rev-vdW-DF2 run on Hf(CH3NCH2)(N(CH3)2) adsorbed on Si-terminated HfSi(210) (axes b < c < a) (remark: this method missed its lab check) finished: formation energy (against Hf(s), CH4(g), NH3(g) and H2(g)) = 1.61 eV
DFT-r2SCAN run on a-In–Ga–Zn–O with cation ratio In:Ga:Zn = 3:1:2, Ga atom (bonded to 5 O; 3.89 Å from the defect) at interstitial H (charge -1; as H on metal; nearest metals Ga at 1.8 Å, In at 1.8 Å, Zn at 2.9 Å, In at 3.0 Å and In at 3.3 Å) (remark: such values missed their lab check; a learned potential made the glass; usually not the lowest form at this charge) finished: quadrupole coupling C_Q of ⁷¹Ga = 4.1 MHz, field-gradient asymmetry η = 0.78
rev-vdW-DF2//r2SCAN+rVV10 run on bare Ru(0001), reaction Hf(MeCp)2Me(OMe) → C14H19HfO* + H* (by C-H scission; Hf(MeCp)2Me(OMe) = methoxo(methyl)bis(methylcyclopentadienyl)hafnium) at a full inhibitor layer of butylphosphonic acid (bound by BuPO3H2 → PC4H10O3* + ½ H2; 5.7 per nm²), less one molecule per cell,, 1.57 nm² cell (remark: not checked against measurements; a product has no bond to the surface, and might desorb; the reference layer relaxed to a lower form) finished: reaction energy (from the separated reactants to the adsorbed products) = 0.64 eV
DFT (LDA) run on antipolar orthorhombic (Pbca) HfO2 with Ce on 6.25% of the cation sites, with the dopants filling adjacent cation planes in turn, normal to the polar phase's b axis, stress-free, Hf30Ce2O64 cell finished: shortest edge of the pseudocubic cell = 4.980 Å, middle edge of the pseudocubic cell = 5.025 Å, longest edge of the pseudocubic cell = 5.196 Å
r2SCAN-D4//ωB97X-D3(BJ) run on gaseous TaCl2, name: tantalum dichloride (remark: not checked against measurements; a ground state's spin is unsure) finished: vertical ionization energy = 8.08 eV, adiabatic ionization energy = 7.70 eV, vertical electron affinity = 1.18 eV, adiabatic electron affinity = 1.20 eV, anion vertical detachment energy = 1.25 eV
rev-vdW-DF2 run on IrF4 adsorbed on the Ir (211) facet (remark: this method missed its lab check on binding energies; some starts fell apart, so it may be short-lived) finished: harmonic free energy of adsorption at 10 Pa (200 °C) = -1.98 eV, harmonic free energy of adsorption at 10 Pa (300 °C) = -1.71 eV, harmonic free energy of adsorption at 10 Pa (400 °C) = -1.45 eV
DFT-r2SCAN run on copper (Cu) (space group Fm-3m), interstitial H paired with Ru substituting for Cu, 108-site cell, d_pair = 1.73 Å, 4 host neighbors in common, CN(H–Cu) = 5 finished: change in the relaxation volume on pairing = 0.4 Å³, largest displacement of a host atom = 0.08 Å, Bader charge of Ru = -0.22 e, shortest Ru-Cu distance = 2.54 Å, displacement of Ru off the lattice site = 0.03 Å, Bader charge of H = -0.25 e
DFT-PBEsol run on anatase TiO2:Si (1 Si_Ti per 8 f.u.), unstressed P-42m structure, a ≤ b in the ideal anatase setting (remark: the same calculation in r2SCAN+rVV10 missed its lab check) finished: soft-mode frequency along a = 260 cm-1, soft-mode frequency along b = 260 cm-1, soft-mode frequency along c = 231 cm-1, soft-mode share of the ionic permittivity along a = 0.29, soft-mode share of the ionic permittivity along b = 0.29, soft-mode share of the ionic permittivity along c = 0.12
CCSD(T)//ωB97X-D3(BJ) run on the gas-phase ion-pair formation e⁻ + W(NH3) → W⁻ + NH3⁺ + e⁻ (remark: not checked against measurements) finished: thermochemical threshold energy at 0 K = 10.09 eV
B2GP-PLYP-D3(BJ)//ωB97X-D3(BJ) run on gas-phase DEA pathway from Mo(OH)4 to the fragment anion OH⁻ and its neutral counterpart Mo(OH)3 (remark: not checked against measurements) finished: thermochemical threshold energy at 0 K = 1.88 eV
RPBE//rev-vdW-DF2 run on the reaction cyclo[CH(O)CHCHCHCH]* → cyclo[CCH(O)CHCHCH]* + H* on Rh(211) (remark: not checked against measurements) finished: reaction energy (each species adsorbed separately) = 0.62 eV
rev-vdW-DF2 run on substitutional Pt on one Al site 1.1 Å below the Al-terminated Al3Ti(110) surface (remark: this method missed its lab check on pure metals) finished: substitution energy (Pt taken from solid Pt, Al returned to solid Al) = -0.75 eV, segregation energy (from the like site 4.0 Å deep, negative if this site is favored) = -0.70 eV